Formula & Space group & Functional & Result \\
\hline
NaFeCl3 & P21/m & r2SCAN+U+rVV10 & mean atomic volume 22 Å3/atom \\
ordered MgIn0.5Ga0.5 & Fm-3m & DFT-r2SCAN & real part of the dielectric function at 633 nm -17; optical dielectric constant (imaginary part, 633 nm) 2.5 \\
C7H6CuIN4 & C2 & r2SCAN+rVV10 & electric field gradient (EFG) V_zz at iodine nuclei -18.5 ×10²¹ V/m²; quadrupole asymmetry parameter for iodine 0.28; absolute value of eQV_zz/h at the iodine nucleus 308 MHz; highest nuclear quadrupole resonance frequency of iodine 91.1 MHz \\
Cu6GaO8 & Fm-3m & DFT-r2SCAN & Cu 3d partial density of states at the Fermi level per eV per Cu atom 0.053; Ga 4s partial density of states at the Fermi level per eV per Ga atom 0.00; Ga 4p partial density of states at the Fermi level per eV per Ga atom 0.008; O 2p partial density of states at the Fermi level per eV per O atom 0.035 \\
RaGdAuSe3 & Cmcm & r2SCAN+rVV10 & magnetic moment 0.0 μB per atom \\
C5H6MnN8 & Fdd2 & r2SCAN+rVV10 & effective mass of electrons along the crystallographic c axis 2.9 m_0 \\
As8Se3 & R-3m & r2SCAN+rVV10 & g(E_F) 0.087 per eV per atom \\
Y3Ti4O12 & Pnma & r2SCAN+U shifted to the HSE06 gap & E_onset (direct absorption, α = 10/μm) 1.69 eV; optical absorption coefficient for vertical transitions at a wavelength of 589 nm 22 per μm; theoretical maximum power conversion efficiency of a 0.5 μm thick solar cell from direct absorption 25.7 % \\
K2CaHgSb2 & Ibam & r2SCAN+rVV10 & theoretical lowest direct bandgap 0.66 eV; theoretical band gap in the presence of spin-orbit coupling 0.53 eV \\
Ca2Pd2Cu4P5 & I4/mmm & DFT-r2SCAN & closest P–P contact distance 2.21 Å; closest Cu–P contact distance 2.39 Å; closest Pd–P contact distance 2.44 Å; closest Ca–P contact distance 3.05 Å \\
RbLiMgBr4 & P21/m & r2SCAN+rVV10 & mean atomic volume 31 Å3/atom \\
LiUPuSe4 & Imma & r2SCAN+rVV10 & magnetic moment 1.0 μB per atom \\
CaCuScTe3 & Cmcm & DFT-HSE06 & theoretical E_g 0.9 eV \\
Cs2TlYbF6 & Fm-3m & DFT-r2SCAN & electron band mass 41.00 m_0 \\
U3Np2PuN6 & C2/m & DFT-r2SCAN & N(E_F) with SOC 0.91 per eV per atom \\
LaNiIr2 & R-3m & DFT-r2SCAN & n(La 5d) per atom summed over filled states 2.3; centre of gravity of the occupied La 5d states with respect to the Fermi energy -2.97 eV; n(La 4f) per atom summed over filled states 0.3; centre of gravity of the occupied La 4f states with respect to the Fermi energy -1.92 eV; n(Ni 3d) per atom summed over filled states 8.8; centre of gravity of the occupied Ni 3d states with respect to the Fermi energy -1.79 eV \\
La2IrSi3 & Fmmm & DFT-r2SCAN & free-carrier plasma frequency 1.90 eV; v_F,rms 3.19 ×10⁵ m/s; ρ_0λ product 47.0 ×10⁻¹⁶ Ω m²; plasma frequency along the direction where it is lowest 1.73 eV; Drude plasma energy (maximum over directions) 2.13 eV; ρλ along the most favorable axis 39.9 ×10⁻¹⁶ Ω m² \\
Y2V4Fe3C3 & C2/c & DFT-r2SCAN & Y 4d partial density of states at the Fermi level per eV per Y atom 0.44; V 3d partial density of states at the Fermi level per eV per V atom 0.83; Fe 3d partial density of states at the Fermi level per eV per Fe atom 0.48; C 2p partial density of states at the Fermi level per eV per C atom 0.087 \\
LaGaSe2 & Cm & DFT-HSE06 & theoretical lowest direct bandgap 1.50 eV; theoretical band gap in the presence of spin-orbit coupling 0.95 eV \\
Cs2TlLuF6 & Fm-3m & DFT-r2SCAN & energy offset between the first and second valence bands 0.93 eV \\
Ca4Pd3Ge & Pmm2 & DFT-r2SCAN & free-carrier plasma frequency 3.20 eV; v_F,rms 4.75 ×10⁵ m/s; ρ_0λ product 24.9 ×10⁻¹⁶ Ω m²; plasma frequency along the direction where it is lowest 1.56 eV; Drude plasma energy (maximum over directions) 3.84 eV; ρλ along the most favorable axis 17.3 ×10⁻¹⁶ Ω m² \\
Ga3O3(PO4) & R3m & DFT-r2SCAN & n(O 2p) per atom summed over filled states 5.0; occupied O 2p band center relative to the valence band maximum -2.44 eV \\
Zr2Pd2Al & P4/mbm & DFT-r2SCAN & worst-axis resistivity scaling figure of merit ρ_0 × λ 26.0 ×10⁻¹⁶ Ω m² \\
PbPtPuO6 & P-31c & DFT-r2SCAN & mean atoms-in-molecules (AIM) basin volume for Pb 22.0 Å^3; mean atoms-in-molecules (AIM) basin volume for Pt 12.6 Å^3; mean atoms-in-molecules (AIM) basin volume for Pu 14.0 Å^3; mean atoms-in-molecules (AIM) basin volume for O 14.3 Å^3 \\
Li2PuAsN & I4/mcm & DFT-r2SCAN & closest Li–N contact distance 2.20 Å; closest Pu–N contact distance 2.20 Å; closest Li–As contact distance 2.65 Å \\
C14H14CuN4O8 & P-1 & r2SCAN+rVV10 & electric field gradient (EFG) V_zz at copper nuclei -4.61 ×10²¹ V/m²; quadrupole asymmetry parameter for copper 0.11; absolute value of eQV_zz/h at the copper nucleus 24.5 MHz; highest nuclear quadrupole resonance frequency of copper 12.3 MHz \\
MgH2P2O6·4H2O & P-1 & r2SCAN+rVV10 & C24 -6.6 GPa; C25 -0.7 GPa; C26 2.0 GPa; C34 9.8 GPa; C35 -12.2 GPa; C36 -1.3 GPa \\
KYVCl6 & P-31c & r2SCAN+U+rVV10 shifted to the HSE06 gap & long-wavelength limit of the optical refractive index n_∞ 1.69; high-frequency dielectric constant ε_∞ 2.85; refractive index at 589 nm 1.71; birefringence Δn at long wavelengths 0.025; birefringence at a wavelength of 589 nm 0.029; Abbe's number 40 \\
SrRhV2O8 & P-3m1 & DFT-r2SCAN & theoretical E_g 0.0 eV \\
Hf2ZnGe & P21/m & DFT-r2SCAN & g(E_F) 0.48 per eV per atom \\
Mg4Co7P6 & Im-3m & DFT-r2SCAN & lightness (L*) 79; a* -2; CIE 1976 b* coordinate 4; chroma in the CIE L*a*b* colour space 4 \\
BaCa2MgRh & P4/mmm & DFT-r2SCAN & absolute value of eQV_zz/h at the calcium nucleus 4.60 MHz; highest nuclear quadrupole resonance frequency of calcium 0.986 MHz; electric field gradient (EFG) V_zz at magnesium nuclei -2.67 ×10²¹ V/m²; quadrupole asymmetry parameter for magnesium 0.00; absolute value of eQV_zz/h at the magnesium nucleus 12.9 MHz; highest nuclear quadrupole resonance frequency of magnesium 3.86 MHz \\